Calculated properties

TeSO4 in C2/c was studied in rev-vdW-DF2, where its ΔH_f equals -1.1 eV per atom.

IrMn7 in Fm-3m (under uniaxial strain of -0.5% in the [001] direction) was studied in PBEsol, where its calculated bandgap equals 0.0 eV.